compound  space group  method  remark  result
ZnIn3AsSe4  P1  r²SCAN+rVV10 and r²SCAN  signs depend on the cell's orientation  piezoelectric modulus e11 -0.02 C/m²; piezoelectric modulus e12 0.09 C/m²; piezoelectric modulus e13 -0.13 C/m²; piezoelectric modulus e14 0.08 C/m²; piezoelectric modulus e15 0.03 C/m²; piezoelectric modulus e16 0.02 C/m²
magnesium zinc telluride (MgZnTe2)  Cm, #8  r²SCAN+rVV10 and r²SCAN  signs depend on the cell's orientation  piezoelectric modulus e11 -0.01 C/m²; piezoelectric modulus e12 0.05 C/m²; piezoelectric modulus e13 0.01 C/m²; piezoelectric modulus e15 -0.09 C/m²; piezoelectric modulus e24 0.04 C/m²; piezoelectric modulus e26 0.06 C/m²
Ag2ZnSiTe4  I-42m, #121  r²SCAN+rVV10 and r²SCAN  signs depend on the cell's orientation  piezoelectric modulus e14 -0.02 C/m²; piezoelectric modulus e36 -0.04 C/m²
SrCaTi2Ge2O10  P2_1, #4  r2SCAN  signs depend on the cell's orientation  piezoelectric modulus e34 -0.45 C/m²; piezoelectric modulus e36 0.34 C/m²
Hg3Te2Br2  I2_13, #199  r²SCAN+rVV10 and r²SCAN  signs depend on the cell's orientation  piezoelectric modulus e14 -0.29 C/m²
Hf3O3N2  Cm, #8  r2SCAN  signs depend on the cell's orientation  piezoelectric modulus e11 -0.17 C/m²; piezoelectric modulus e12 -0.30 C/m²; piezoelectric modulus e13 -0.06 C/m²; piezoelectric modulus e15 0.01 C/m²; piezoelectric modulus e24 -0.10 C/m²; piezoelectric modulus e26 -0.13 C/m²
oxide argyrodite Li6O(PO4)Br  -  r2SCAN  signs depend on the cell's orientation  piezoelectric modulus e14 0.55 C/m²
magnesium cobalt chromium oxide (MgCoCr4O8)  F-43m, #216  r²SCAN+U and HSE06  signs depend on the cell's orientation  piezoelectric modulus e14 -0.13 C/m²